When an AgGaTeSe(11$\bar{1}$) slab [Cc] (Se-terminated, with Ga beneath, from the bulk band edges) is calculated with r2SCAN+rVV10, the VBM depth below vacuum is 5.46 eV.
When a ZnMn$_2$F$_6$(100) slab [P4$_2$/mnm] (terminated by 3 F, with ZnMn$_2$ beneath, from the bulk band edges) is calculated with r2SCAN+U, the VBM depth below vacuum is 7.24 eV.